Computed values

Calculations on Ge2NbSiC2Sn2 (P3m1) (1 + 1 superlattice) with DFT (PBEsol) yield a density of 5.852 g/cm³, a mean distance to the nearest neighbour of 2.152 Å, a lattice constant a of 3.624 Å, a lattice constant c of 13.16 Å, a mean distance from Si to its nearest neighbour of 1.875 Å and a mean distance from Nb to its nearest neighbour of 2.075 Å. With PET-OMat-S (machine-learned potential), we obtain for ordered Zr0.5Ti0.5Si (P2_1/m) ((2,2) superlattice) a bulk modulus of 141 GPa. With DFT-LDA, we obtain for common salt a mean electron effective mass of 0.38 electron masses. Calculations on Cd2Cs2Br3Cl3 (R-3m) ((2,2) superlattice) with PBEsol+D3(BJ) (remark: doubtful: it includes the strain energy of another functional's geometry) yield a formation energy of -1.56 eV per atom. With PET-OMat-S (machine-learned potential), we obtain for Pd4SiGe3 (Pm) a volume of 16.2 Å³ per atom. With vdW-DF2, we obtain for a 2D form of cobalt dibromide an ionization potential of 6.37 eV. With DFT (PBE), we obtain for WHfN2 (P-6m2) a formation energy of -0.78 eV per atom. With rev-vdW-DF2, we obtain for a 2D form of ordered In0.5Ga0.5S a computed band gap of 1.88 eV. With PBE+D3, we obtain for a 2D form of SbGaSe2S (bilayer, 0° twist, Se atop Se) (remark: doubtful: it includes the strain energy of another functional's geometry) a binding energy of the two layers of 0.301 J/m². Calculations on a 2D form of cadmium dichloride with r2SCAN+D3(BJ) yield an electron affinity of 3.68 eV. Calculations on KTlPb2I6 (Amm2) (1 + 1 superlattice) with MACE-MPA-0 (machine-learned potential) yield a highest zone-centre vibration of the computed cell of 109.7 cm⁻¹. With PW91, we obtain for elemental ruthenium a density of states within about 0.4 eV of the Fermi level of 0.862 states/eV per atom. Calculations on a sheet of ZrS2 (two layers, turned 180°, S over S) with LDA (VWN) yield a computed smallest direct gap of 1.518 eV. With PBE+D3(BJ), we obtain for a 2D form of ordered GaTe0.5Se0.5 (bilayer, one layer rotated by 180°, Te at the hollow site) (remark: doubtful) an electron affinity of 4.53 eV. With DFT (PBEsol), we obtain for Ga4PAsBi2 (Cm) a density of states within about 0.4 eV of the Fermi level of 0.144 states/eV per atom. Calculations on ZrBr2Cl2 (P-1) ((1,1) superlattice) with PBE+D3(BJ) yield a volume of 30.3 Å³ per atom. With hybrid DFT (HSE06), we obtain for a 2D form of BiSbSeTe2 a computed band gap of 1.14 eV. With PET-OMat-S (machine-learned potential), we obtain for AlCo2Ti (P4/mmm) a volume of 12.4 Å³ per atom. With r2SCAN+rVV10, we obtain for AuInB2C2 (P-3m1) (remark: doubtful: it relaxed to a cell whose proportions differ from the given one's by over 8%) a formation energy of 0.42 eV per atom. With DFT (PBEsol), we obtain for AlAg2Sc (Fm-3m) a density of states within about 0.4 eV of the Fermi level of 0.381 states/eV per atom. Calculations on a 2D form of molybdenum(IV) telluride (bilayer, 0° twist, Te atop Te) with rev-vdW-DF2 yield an electron affinity of 4.01 eV. Calculations on half-Heusler MnCoSb (F-43m) with DFT (PBE) yield a net magnetic moment of 1.00 μB per atom. When MnCoSb (F-43m) is measured, the saturation moment per atom is 1.4 μB (C1b). With SevenNet-l3i5 (machine-learned potential), we obtain for ordered Hf1.5Zr1.5O (P321) ((1,1) superlattice) a shear modulus (Hill average) of 46.77 GPa, a Young's modulus (Hill average) of 125.1 GPa, a highest zone-centre vibration of the computed cell of 340.1 cm⁻¹, a Poisson's ratio (Hill average) of 0.337, a longitudinal speed of sound in a polycrystal of 4.424 km/s and a transverse speed of sound in a polycrystal of 2.191 km/s. With rev-vdW-DF2, we obtain for a 2D form of molybdenum(IV) selenide (bilayer, 0° twist, Se atop Se) an ionization potential of 5.53 eV.